Simulation summary

Formula  Functional  Remark  Refractive index at 1550 nm
amorphous Ge18Sb6Se76  r²SCAN with HSE06's shift  a learned potential made the glass  2.624
a-Ge0.32Si0.24Te0.44  r²SCAN with HSE06's shift  a learned potential made the glass  3.995
amorphous As50S5Se28Te17  r²SCAN with HSE06's shift  a learned potential made the glass  3.312
a-In0.15Ge0.15Te0.7  r²SCAN with HSE06's shift  a learned potential made the glass  4.293
amorphous Ge46As11Te43  r²SCAN with HSE06's shift  a learned potential made the glass  4.839